Simulation summary

According to harmonic transition-state theory on RPBE//rev-vdW-DF2, the reaction HCOOH* → CHOH* + O* on Ru(0001) precovered with 5.9 Cl per nm² (1.02 nm² cell) (remark: any barrier to entering the layer is left out) has a log10 of the reaction probability per collision from the gas (300 °C, if the layer doesn't block it) of -16.8.
According to harmonic transition-state theory on RPBE//rev-vdW-DF2, the reaction Ir(cod)(Cp)* → Ir(cyclo[CCHCHCHCH])(cod)* + H* on Ir(111) precovered with 7.4 O per nm² (1.61 nm² cell, cod: 1,5-cyclooctadiene) (remark: the barrier may be too high, as the path starts above the reactants' lowest state; any barrier to entering the layer is left out; may be too fast, as any rise to the separated fragments isn't counted) has a log10 of the reaction probability per collision from the gas (300 °C, if the layer doesn't block it) of -16.7.
According to harmonic transition-state theory on optB88-vdW//rev-vdW-DF2, N2H4(ad) → 2 NH2(ad) on Mo(110) (C6H6 precoverage: 1.1 nm⁻²) (cell cross-section 1.75 nm^2) (remark: the same calculation in rev-vdW-DF2 missed its lab check on clean surfaces' barriers; any barrier to entering the layer is left out) has a log10 of the reaction probability per collision from the gas (300 °C, if the layer doesn't block it) of 0.0.
According to harmonic transition-state theory on RPBE//rev-vdW-DF2, the reaction Rh(Me-amd)(CO)2* → Rh(CO)2* + Me-amd* on Rh(111) precovered with 23.5 B per nm² (1.57 nm² cell, Me-amd: N,N'-dimethylacetamidinate) (remark: the layer has a lower arrangement that the search missed; the surface itself rearranges; the search may have missed a lower arrangement of the layer; DFT didn't follow the whole path; may be too fast, as any rise to the separated fragments isn't counted) has a log10 of the reaction probability per collision from the gas (300 °C) of -12.0.